First-principles data

[r²SCAN] TiSi2 (Fddd), free-standing 1.07 nm thick (001) film, with a the shortest axis and c the longest, 5 atomic layers, with 5.1 N atoms/nm² adsorbed in an ordered layer on the top face, 300 K, current along [100] (remark: not checked against measurements): Sharvin conductance per unit width = 5.71 G₀/nm, conductance per unit cross-section in the ballistic limit = 0.415 ×10¹⁵ S/m², Sharvin conductance per unit area relative to the bulk value = 0.620, conductivity normalised by its bulk value at the same constant τ = 0.352
[r²SCAN-D4//ωB97X-D3(BJ)] gaseous Fe(iPr-amd), name: (N,N'-diisopropylacetamidinato)iron (remark: not checked against measurements): anion VDE = 0.69 eV
[dielectric-dependent r²SCAN hybrid on r²SCAN geometries] C (Fd-3m), oxygen replacing carbon at the Shockley partial of 90° character, Burgers vector 1/6⟨112⟩, line along ⟨110⟩, glide plane (111), core structure: glide set, with the double-period reconstruction, one defect per 10.1 Å of line (remark: the same calculation in r2SCAN missed its lab check in Si): binding energy to the dislocation in charge state 0 (positive = attractive) = 3.13 eV
[r²SCAN+rVV10] C2H6 on Si0.5Ge0.5(100)-(2×1):H, one H on every dimer atom, intact molecule, surface coverage 0.82 nm^-2 (remark: one random arrangement of the alloy): adsorption-induced deformation energy of the surface = 0.00 eV, distortion energy of the adsorbate, E_dist,ads = 0.00 eV, interaction energy of the deformed adsorbate and surface = -0.20 eV, nonlocal vdW term of the adsorption energy = -0.16 eV